Nb₃Sr₂CsO₁₀ (P4/mmm); TASK; computed widest gap in the density of states around EF: 2.392 eV; computed gap between the highest occupied and lowest unoccupied levels: 2.392 eV
Sn7ZnO8 (Amm2), Cu substituting for Sn (site 2 of 5), 1 in 14; rVV10 (remark: doubtful); computed widest gap in the density of states around EF: 0.476 eV
CdMgSSe (Pmc2₁), Se-site Te (TeSe), site fraction 1/8; DFT-PBEsol; computed widest gap in the density of states around EF: 1.639 eV; computed gap between the highest occupied and lowest unoccupied levels: 1.639 eV
hexagonal InN, In-site Li (LiIn), site fraction 1/18; DFT-HSE06; computed widest gap in the density of states around EF: 0.284 eV; computed gap between the highest occupied and lowest unoccupied levels: 0.000 eV; net magnetic moment of the simulation cell (spin only): 2 Bohr magnetons; maximum local spin moment: 0.313 Bohr magnetons [lab value: undoped InN (P63mc): band gap 0.7 eV (300 K, direct)]
Ge2Sb4STe7 (Cm), neutral Te vacancy (site 5 of 7), 42-atom cell; DFT-HSE06; computed widest gap in the density of states around EF: 0.325 eV; computed gap between the highest occupied and lowest unoccupied levels: 0.325 eV
zinc-blende AlP (F-43m), V substituting for Al, 1 in 27; DFT (LDA) (remark: doubtful); computed widest gap in the density of states around EF: 0.558 eV [lab value: undoped AlP (cubic, F-43m): band gap 2.42 eV]
YBaSe₂F (P4/mmm); HISS+SOC; computed widest gap in the density of states around EF: 2.758 eV; computed gap between the highest occupied and lowest unoccupied levels: 2.758 eV
GaNaBr₄ (Pnma), Br-site Te (TeBr) (site 1 of 3), site fraction 1/16; DFT-HSE06; computed widest gap in the density of states around EF: 1.820 eV; computed gap between the highest occupied and lowest unoccupied levels: 1.444 eV; net magnetic moment of the simulation cell (spin only): 1 Bohr magnetons; maximum local spin moment: 0.468 Bohr magnetons